Calculated properties

Al2SnI2Br4 in P1
functional: r2SCAN+D3(BJ)
directionally averaged hole effective mass (harmonic mean): 1.381 m_0
ΔE_mix vs. R3 Al2SnI6 and R3 Al2SnBr6: -1.211 meV atom⁻¹

magnesium zinc telluride Mg3ZnTe4 in Cm
functional: TASK
directionally averaged hole effective mass (harmonic mean): 0.513 m_0

BaBi2F12 in P-1, sheet, 2 layers
functional: HSE06+D3(BJ)
remark: doubtful
directionally averaged hole effective mass (harmonic mean): 5.539 m_0

HfBaAsPO8 in Cm
functional: DFT-HSE06
remark: doubtful
directionally averaged hole effective mass (harmonic mean): 3.869 m_0

CsRbCd2P2 in C2/m
functional: AM05
directionally averaged hole effective mass (harmonic mean): 0.079 m_0

AgCsTeCl6 in P312
functional: HISS
remark: doubtful
directionally averaged hole effective mass (harmonic mean): 4.268 m_0

Ag6Te2Se6BrCl in R3m
functional: DFT-PBEsol
directionally averaged hole effective mass (harmonic mean): 0.711 m_0
ΔE_mix vs. R3m Ag3TeSe3Br and R3m Ag3TeSe3Cl: -0.227 meV atom⁻¹

cadmium magnesium telluride CdMg3Te4 in Pmm2
functional: optB88-vdW
directionally averaged hole effective mass (harmonic mean): 0.416 m_0

HBiSe2O6 in Cc, nanosheet, 2 layers
functional: rVV10
remark: doubtful
directionally averaged hole effective mass (harmonic mean): 2.884 m_0

CsKLi2TiSe4 in P2
functional: DFT-r2SCAN
directionally averaged hole effective mass (harmonic mean): 1.008 m_0
median optical excitation energy: 5.726 eV
ΔE_mix vs. C222 K2Li2TiSe4 and C222 Cs2Li2TiSe4: 3.552 meV atom⁻¹

titanium platinum nickel silicide Ti3Pt2NiSi3 in P3m1
functional: DFT-PBEsol
directionally averaged hole effective mass (harmonic mean): 1.856 m_0
Voigt–Reuss–Hill shear modulus: 78.88 GPa
E_VRH: 205.7 GPa
elastic constant C11: 286.5 GPa
elastic constant C12: 124.1 GPa

BiSrBaAt in R3m
functional: DFT-PBEsol
directionally averaged hole effective mass (harmonic mean): 0.324 m_0
Voigt–Reuss–Hill shear modulus: 12.03 GPa
E_VRH: 30.49 GPa
elastic constant C11: 41.11 GPa
elastic constant C12: 13.78 GPa